First-principles data

Q: What does optPBE-vdW give for VAu2Ag6 (No. 12) (remark: not the ground state)?
A: The net spin moment is 0.3 μ_B/atom.

Q: What does hybrid DFT (HSE06) give for MoP2 (molybdenum diphosphide) (No. 205)?
A: The net spin moment is 0.8 μ_B/atom.

Q: What does DFT (r2SCAN) give for Dy2O2Se (P-3m1)?
A: The net spin moment is 2.0 μ_B/atom.

Task: estimate the BEEF-vdW result for NdS3 (Cmcm) (at 2 GPa).
Answer: net spin moment 0.7 μ_B/atom

Task: estimate the optB88-vdW result for trirutile iron(III) tellurate.
Answer: net spin moment 0.9 μ_B/atom

Task: estimate the vdW-DF2 result for TiCoFe4 (No. 216) (remark: doubtful).
Answer: net spin moment 1.3 μ_B/atom

Task: estimate the DFT (r2SCAN) result for V4Pt3Co (No. 123) (on the lattice of V4Ru3Co).
Answer: net spin moment 0.9 μ_B/atom

Q: What does HSE12 give for Pt2PdMn3 (P3m1) (remark: not the ground state)?
A: The net spin moment is 2.3 μ_B/atom.